Crystal, Space group, Case, Method, Result
La2GeBr2, -, two-dimensional (2D) nanosheet, r²SCAN, unit-cell parameter a 4.425 Å; average nearest-neighbor distance 3.086 Å; geometric thickness (center to center of the outermost atoms) 6.953 Å; shortest Br–X distance (X in the first shell) 3.109 Å; longest Br bond length in the first coordination shell 3.109 Å
Li5PS4Cl2, Amm2, -, GLLB-SC, hole eff. mass (directional harmonic avg.) 1.625 mₑ